{"formula": "Ge4Se3S", "sg": "P-1", "case": "lead replacing germanium (PbGe), at the 2i position of the ordered alloy, a site surrounded by 1 S and 2 Se atoms at 2.53 Å on average", "xc": "DD-RSH-CAM", "stable dopant charge state q (the only one) [e]": 0.00}
{"formula": "Zn4SeS3", "sg": "P-43m", "case": "interstitial K, an ordered alloy", "xc": "r2SCAN with HSE06 band edges", "remark": "a lower state may be missing; the carriers may be the host's own; a further charge may be stable", "stable dopant charge state q (the only one) [e]": 1}
{"formula": "zinc blende CdTe", "sg": "F-43m", "case": "manganese replacing cadmium (MnCd)", "xc": "r2SCAN+rVV10 with HSE06 band edges", "remark": "this method missed its lab check", "stable dopant charge state q (the only one) [e]": 0.00}
{"formula": "zinc-blende ZnS", "sg": "F-43m", "case": "Cd on Zn's site", "xc": "DD-RSH-CAM", "stable dopant charge state q (the only one) [e]": 0.00}
{"formula": "Al8SbAs7", "sg": "F-43m", "case": "indium replacing aluminum (InAl), ordered alloy, 16e site, 4 As neighbours at a mean 2.48 Å", "xc": "r2SCAN with HSE06 band edges", "stable dopant charge state q (the only one) [e]": 0.00}
{"formula": "α-GeSe", "sg": "Pnma", "case": "tellurium replacing selenium (TeSe)", "xc": "HSE06 hybrid DFT", "stable dopant charge state q (the only one) [e]": 0.00}
{"formula": "tetragonal PbTiO3", "sg": "P4mm", "case": "Ba on Pb's site", "xc": "HSE06 hybrid DFT", "stable dopant charge state q (the only one) [e]": 0.00}